DFT results

Calculations on Ti at the Σ3 (111)[1-10] symmetric tilt grain boundary in bcc W (substituting for W, 5.75 solute atoms per nm²) with PBEsol + Landauer transport (remark: the same calculation in r2SCAN missed its lab check on pure metals' clean boundaries; the solute hardly binds there; the solute's site lies off the boundary plane; the functionals differ widely on the added resistance; may not be converged) yield an added area-specific resistance vs. the undoped boundary of 0.14 fΩ m², a Sharvin-corrected specific resistance of 1.55 fΩ m², an electron reflection coefficient R (mean) of 59.1 % and a specific Landauer conductance (per unit area) of 0.3811 ×10¹⁵ S/m².